First-principles data

4H-SiC, nearest-neighbor Cl_C–F_i pair, on the hexagonal site of C, net spin 1 μB at charge +1 and 0 μB at charge 0 / DFT-r2SCAN (remark: depends on the cell's size; such values missed their lab check) / emission width at 0 K (hole capture at charge 0): 0.41 eV